compound; symmetry; method; result
Y2NbPt9; P4/mmm; r2SCAN meta-GGA; "interband ε2 (3 eV) 25; interband ε2 (5 eV) 10"
cubic ZnInBi; F-43m; r²SCAN+rVV10; "plasma frequency 2.46 eV; rms Fermi velocity 6.82 ×10⁵ m/s; resistivity times mean free path 63.6 ×10⁻¹⁶ Ω m²"
triclinic C13H13Cl3CuN4O2; P-1; r²SCAN+rVV10; "electrons per atom (filled shells, Cu 3d) 9.3; band centre from the valence band top (filled shells, Cu 3d) -2.10 eV; electrons per atom (filled shells, C 2p) 2.6; band centre from the valence band top (filled shells, C 2p) -5.42 eV; electrons per atom (filled shells, O 2p) 5.0; band centre from the valence band top (filled shells, O 2p) -4.07 eV"
Mn3RuPt12; P4/mmm; r2SCAN meta-GGA; volume 15 Å³/atom